* beta-Si<sub>3</sub>N<sub>4</sub>, (Ge<sub>Si</sub>–Hf<sub>Si</sub>) defect complex, total magnetic moment 1 μB for q = -1 and 0 μB for q = -2, metastable configuration at q = -2: HISS (remark: one charge is never the lowest (negative U); such values missed their lab check) vertical photoionization energy (electron release from charge -2) 2.62 eV, vertical emission energy if radiative (hole capture at charge -2) 4.00 eV
* rutile TiO<sub>2</sub> (P4<sub>2</sub>/mnm, #136), point defect V<sub>O</sub>, total magnetic moment 0 μB for q = +2 and 1 μB for q = +1: HSE06 (remark: depends on the cell's size; such energies were too low in their lab check) vertical photoionization energy (electron release from charge +1) 1.28 eV
* monoclinic ZrO2 (P21/c), Ga on Zr's site, net spin 2 μB at charge +1 and 1 μB at charge 0, in a metastable form at charge +1: HISS (remark: the same atoms are lower as another defect; the host also self-traps holes; such values missed their lab check) vertical photoionization energy (hole release from charge +1) 2.36 eV
* InGaZnO<sub>4</sub> (indium gallium zinc oxide) (P2/m, #10), (N<sub>O</sub>–Sn<sub>In</sub>) defect complex, ordered cation arrangement, In site coordinated by 6 O (mean bond 2.19 Å), O site coordinated by 1 Ga + 3 In (mean bond 2.15 Å), magnetization 1 μB in the +3 charge state and 2 μB in the +2 charge state, metastable geometry in the +2 charge state: DD-r2SCAN (remark: it has rearranged away from the named sites; one charge is never the lowest (negative U); the pair isn't bound at some charges; such values missed their lab check) vertical photoionization energy (electron release from charge +2) 2.25 eV, vertical emission energy if radiative (hole capture at charge +2) 1.84 eV
* beta-Ga2O3 (C2/m), Se on O's site, on the O site with 3 Ga neighbours at a mean 1.91 Å, net spin 0 μB at charge +2 and 1 μB at charge +1: HISS (remark: a lower electronic state was found; one charge is never the lowest (negative U); the host also self-traps holes; such values missed their lab check) vertical photoionization energy (hole release from charge +2) 5.10 eV
* HfZrO<sub>4</sub> (hafnium zirconium oxide) (Pc, #7), point defect Si<sub>Hf</sub>, total magnetic moment 0 μB for q = 0 and 1 μB for q = -1, metastable configuration at q = -1: HSE06 (remark: it has rearranged away from the named sites; such energies were too low in their lab check) vertical photoionization energy (electron release from charge -1) 1.43 eV
* α-quartz SiO<sub>2</sub> (P3<sub>2</sub>21, #154), (Mg<sub>Si</sub>–P<sub>Si</sub>) defect complex, total magnetic moment 1 μB for q = -2 and 0 μB for q = -3: HSE06 (remark: one charge is never the lowest (negative U); the pair isn't bound at some charges; an unsure charge correction; such energies were too low in their lab check) vertical photoionization energy (electron release from charge -3) 4.13 eV, vertical emission energy if radiative (hole capture at charge -3) 3.70 eV
* bixbyite In<sub>2</sub>O<sub>3</sub> (Ia-3, #206), point defect Re<sub>In</sub>, on In bonded to 6 O at 2.19 Å on average, magnetization 0 μB per cell at charge +4 and 1 μB per cell at charge +3: HSE06 (remark: the host also self-traps holes; such energies were too low in their lab check) vertical photoionization energy (hole release from charge +4) 1.50 eV
* A-La<sub>2</sub>O<sub>3</sub>, point defect C<sub>La</sub>, total magnetic moment 2 μB for q = +3 and 1 μB for q = +2: DD-r2SCAN (remark: the same atoms are lower as another defect; the host also self-traps holes; such values missed their lab check) vertical photoionization energy (hole release from charge +3) 2.26 eV
* wurtzite GaN (P6<sub>3</sub>mc, #186), (P<sub>N</sub>–H<sub>i</sub>) defect complex, total magnetic moment 1 μB for q = 0 and 0 μB for q = -1, metastable configuration at q = -1: HSE06 (remark: one charge is never the lowest (negative U); such energies were too low in their lab check) vertical photoionization energy (electron release from charge -1) 1.85 eV, vertical emission energy if radiative (hole capture at charge -1) 1.36 eV